{"formula": "surface-hydroxylated m-ZrO₂(1̄11) (4.5 OH_br/nm²)", "case": "surface Zr atom (bonded to 6 O, and to F of the adsorbate; 1.7 Å below the adsorbate-free surface's top heavy atom; one of 3 alike) beside reacted NF3 (split into NO (with O from the slab, with no bond to the surface) and 3 × F (on Zr)), coverage 0.75 per nm²", "xc": "HSE06 ΔSCF on r2SCAN+rVV10 geometries", "remark": "its lab check passed, but had no case like this; its calibration, in a metal, may not carry over; other products may be lower; less sure for a transition metal in a compound", "BE(Zr 3d5/2) relative to E_vac of the surface prior to adsorption (single-line experimental calibration) [eV]": 186.41}